otherwise clean Si$_{0.5}$Ge$_{0.5}$(001)-2×1 with its in-plane lattice constant fixed to that of Si (strain −2.0%), reaction AlCl2* → AlCl* + Cl* (decomposition of an adsorbed fragment; the group's Cl moves to a surface Si atom that is two bonds from its site, and its Al atom bonds to a surface Si atom that is bonded to its site) at the two atoms of one dimer (Si-AlCl2 and Si-Cl), A = 2.36 nm² per surface cell
functional: transition-state theory on rev-vdW-DF2//r²SCAN+rVV10
remark: r2SCAN+rVV10 missed its lab check on barriers; one random arrangement of the alloy; the surface rearranged as it relaxed
log k (base 10, s⁻¹), 400 °C: 11.0
log k (base 10, s⁻¹), 600 °C: 11.2
log k (base 10, s⁻¹), 800 °C: 11.3
log k (base 10, s⁻¹), 1000 °C: 11.4

LaAlO$_3$ in the amorphous state, reaction Al-O + H2 → Al-H + H-O of one molecule with one Al-O bond, for cleavage of one typical Al–O bond of length 1.78 Å, Al center bound to 4 O, departing O bound to 2 Al and 1 La, angles at O of 114° and 122° to the bond
functional: r²SCAN on r²SCAN+rVV10 geometries
remark: barely checked against measurements; a learned potential made the glass; other bonds change too; probably about 0.2 eV too low, to judge by coupled cluster on molecules; the search is unsure in glasses with a metal
transition-state energy relative to the gas-phase molecule and pristine glass: 2.26 eV

magnesium-doped 4H-SiC (P6_3mc) containing 1.3×10²¹ cm⁻³ of substitutional Mg_Si (2.78% of that sublattice), neutral impurity under periodic boundary conditions, cubic-like (k) site surrounded by 4 C, site-symmetry group 3m, cell held at the undoped r2SCAN lattice, without spin-orbit coupling
functional: HSE06 on r²SCAN geometries
remark: not checked against measurements; another form is close in energy, and other methods may prefer it; the valence band edge is ill-defined
dopant-induced shift ΔE of the lowest-lying sublevel of the minority-spin valence-band edge: -0.124 eV
spectral weight of the lowest VBM-derived level (minority spin): 78 %
energy shift on doping of the second-lowest component of the split valence band maximum in the minority-spin channel: 1.207 eV
minority-spin spectral weight of the second-lowest level of the split valence band edge: 19 %

the reaction CHCHCH* → CHCHC* + H* on Rh(100)
functional: RPBE//rev-vdW-DF2
activation energy from the adsorbed reactant: 0.91 eV

c-BAs, ($\mathrm{C_{As}}$ + $\mathrm{Si_{B}}$) complex, charge 0, C3v symmetry, local vibrational mode: the 5th highest of 9, in a phonon gap
functional: r²SCAN
remark: its lab check passed, but had no case like this
harmonic vibrational frequency: 582 cm^-1
vibrational frequency in the harmonic approximation with the defect's C labelled as ¹³C rather than ¹²C: 581 cm^-1
harmonic wavenumber for ²⁸Si → ³⁰Si isotopic substitution at the Si atom of the defect: 580 cm^-1

adsorbed NH$_3$ on Me-amd-precovered (3.1 nm⁻²) Ru(0001), 1.59 nm² cell, Me-amd: N,N'-dimethylacetamidinate
functional: rev-vdW-DF2
Bader charge on the adsorbate (net): 0.11 e
adsorption-induced work function shift Δφ: -0.23 eV
highest unscaled harmonic adsorbate frequency ω$_{max}$: 3492 cm^-1

SiH$_3$SiH$_2$SiH$_2$ on NiSi$_2$(111) with Si termination and an Ni precoverage of 15.6 per nm², in-plane cell area 1.15 nm²
functional: RPBE//rev-vdW-DF2
remark: the same calculation in rev-vdW-DF2 missed its lab check on clean surfaces; an adsorbate has partly split; an adsorbed state may be short-lived
formation energy relative to SiH$_4$(g) and H$_2$(g): -2.26 eV

bare In0.5Ga0.5As(110), surface As atom (bonded to In, and to 2 O of the adsorbate; 0.5 Å above the adsorbate-free surface's top heavy atom) beside reacted O3 (split into O2 (on As and Ga) and O (on As and Ga)), coverage 0.69 per nm²
functional: r²SCAN+rVV10
remark: the alloy is an ordered stand-in; other products may be lower
As-In bond distance: 2.67 angstrom
minimum As–O bond distance to the adsorbed species: 1.79 angstrom
As-O bond length to adsorbate (max): 1.85 angstrom

ZrN(100)-supported Sn_6 cluster (bare support), lowest-energy structure found, unreacted with the surface
functional: GGA-PBEsol
remark: the same calculation in r2SCAN+rVV10 missed its lab check; the flat form isn't level
energy gain per atom on clustering of isolated adatoms (positive if clustering is favourable): -0.10 eV
energy cost of splitting off one atom as an isolated adatom: -0.47 eV
binding energy relative to separate adsorbed clusters of 4 and 2 atoms (positive if bound): -0.62 eV
binding energy relative to separate adsorbed clusters of 3 and 3 atoms (positive if bound): -0.64 eV

interstitial O near the interface of amorphous HfO2 on amorphous InGaZn4O7, 5.1 Å into the amorphous InGaZn4O7 from interface 2, bonded to 2 Ga + 2 Zn at charge 0, bonded to 2 Ga + 2 Zn at charge -2
functional: HISS
remark: one site in one model; a metastable level in HSE06; the glass itself may hold the carrier; the defect moves or rebonds away from this site; the same calculation in HSE06 missed its lab check
0/-1 CTL referenced to the VBM of amorphous InGaZn$_4$O$_7$: 2.67 eV

unsupported (101) nanosheet comprising 6 cationic layers of t-ZrO$_2$ (P42/nmc), 1 aluminum in place of zirconium with 1 fluorine in place of oxygen per 45 Å² cell, second cation layer, clean, Miller indices from a 3.6×3.6×5.2 Å cell
functional: r²SCAN+rVV10
remark: this method missed its lab check
ΔE$_{seg}$ vs. mid-slab site (< 0 if segregation is favored): -0.258 eV per Al

amorphous InGaZnO_x (In/Ga/Zn molar ratio 2/1/2), In atom (bonded to 4 O and 1 H; to 5 O without the defect; 2.16 Å from the defect) at an O vacancy holding one H (charge +1; as H on metal; the missing O was bonded to 1 In, 1 Ga and 1 Zn; nearest metals Ga at 1.7 Å, In at 2.3 Å, Zn at 2.4 Å, In at 3.3 Å and Zn at 3.3 Å)
functional: r²SCAN
remark: such values missed their lab check, which had only other elements; a learned potential made the glass
¹¹⁵In NMR quadrupolar coupling parameter C_Q: -276 MHz
η$_Q$: 0.62